According to G0W0@r2SCAN, with the vacuum from r2SCAN, CaFe2O4-type La2BaO4 (001) has an EA (G0W0, most stable surface) of 0.82 eV and an IP (G0W0, most stable surface) of 5.84 eV.

According to G0W0@r2SCAN, with the vacuum from r2SCAN, the (100) surface of ScAlN2 (Pna21) has an EA (G0W0, most stable surface) of 0.83 eV and an IP (G0W0, most stable surface) of 5.65 eV.

At the G0W0@r2SCAN, with the vacuum from r2SCAN level, CaSiO3 (100) (P21/c) shows an EA (G0W0, most stable surface) of 0.58 eV and an IP (G0W0, most stable surface) of 8.67 eV.

According to G0W0@r2SCAN, with the vacuum from r2SCAN, Zr3SiO8 (001) (I-42m) (remark: about 0.4 eV less on a face of like energy) has an EA (G0W0, most stable surface) of 2.90 eV and an IP (G0W0, most stable surface) of 9.05 eV.